When tetragonal Pt2CuAl (space group #123) is calculated with r2SCAN meta-GGA (remark: doubtful: it includes the strain energy of another functional's geometry), the energy of formation is -0.7 eV per atom.